HSE06 run on Au₃PS₄ (P-43m) (remark: doubtful) finished: calculated lowest direct bandgap = 1.342 eV